1. PtAl₄Ge (space group P4/mmm): DFT (PBEsol) lowest Γ-point phonon frequency excluding acoustic modes (imaginary reported as negative) 105.9 cm-1, ρph(300 K) in the ab plane 22.07 μΩ-cm, c-axis electron-phonon resistivity at 300 K 24.03 μΩ-cm, electron-phonon interaction constant lambda 0.406, electron mean free path at 300 K 11.64 nm
2. Ca₂AuAl₇ (space group P4̄m2): MACE-MPA-0 (machine-learned potential) shear modulus (VRH average) 27.81 GPa, Hill-averaged Young's modulus 72.46 GPa, C11 88.92 GPa, C12 33.34 GPa, C13 49.84 GPa, C33 122.6 GPa
3. ordered AgCuAl₃.₅In₀.₅ (space group Fmm2): r2SCAN meta-GGA theoretical Eg 0.00 eV
4. TiMo₃S₅Te₃ (space group P3m1): rVV10 theoretical Eg 0.00 eV
5. RaBaSe2 (space group R-3m): r2SCAN meta-GGA effective mass of electrons 0.43 m₀
6. Cs₂Pb₂O₃ (space group R3̄m): HSE06 hybrid DFT theoretical lowest direct band-gap energy E_dir 2.093 eV, hole conductivity effective mass (directional harmonic mean) 0.334 m₀
7. MgGa₂SiN₄ (space group I4̄2m): PET-OMAD-S (machine-learned potential) (remark: without LO-TO splitting) maximum zone-center phonon frequency (no LO-TO splitting) 782 cm-1
8. NiAs-type SnCu (space group P63/mmc): BLYP electronic DOS in a window of about ±0.2 eV centered on the Fermi energy 0.363 states/eV per atom, average Fermi velocity 11.21 10⁵ m/s